Calculations on the Σ3 (55-1)/(117)[1-10] asymmetric tilt grain boundary in fluorite NiSi2 with DFT (r2SCAN) yield a minimum Ni-Ni internuclear distance of 2.43 Å, a min. Ni-Si interatomic distance, d_min of 2.20 Å and a minimum Si-Si internuclear distance of 2.37 Å.
Calculations on the nickel silicide NiSi (space group Pnma, orthorhombic) (MnP structure with b < a < c, sheared on the (001) plane in the [010] direction, remaining stresses relaxed to zero) with DFT (r2SCAN) yield a d_min(Ni–Ni) at peak stress (neighbor pairs of the unstrained lattice) of 2.61 Å, a length of the longest original Ni–Ni bond at the stress maximum of 2.96 Å, a d_min(Si–Si) at peak stress (neighbor pairs of the unstrained lattice) of 2.55 Å, a length of the longest original Si–Si bond at the stress maximum of 2.77 Å, a minimum Ni–Si distance at maximum stress among atoms that are neighbors in the unstrained crystal of 2.27 Å and a maximum Ni–Si bond length at peak stress (bonds as defined in the unstrained crystal) of 2.42 Å.
With DFT (r2SCAN), we obtain for the Ni-Al compound NiAl (space group Pm3̄m, cubic) (pure shear stress on the (123) plane in the [111̄] direction) a d_min(Ni–Ni) at peak stress (neighbor pairs of the unstrained lattice) of 2.58 Å, a length of the longest original Ni–Ni bond at the stress maximum of 3.42 Å, a d_min(Al–Al) at peak stress (neighbor pairs of the unstrained lattice) of 2.58 Å, a length of the longest original Al–Al bond at the stress maximum of 3.42 Å, a minimum Ni–Al distance at maximum stress among atoms that are neighbors in the unstrained crystal of 2.48 Å and a maximum Ni–Al bond length at peak stress (bonds as defined in the unstrained crystal) of 2.70 Å.